TM predicts that Ru₂Ni in P3̄m1 has a formation energy per atom of 0.17 eV atom⁻¹.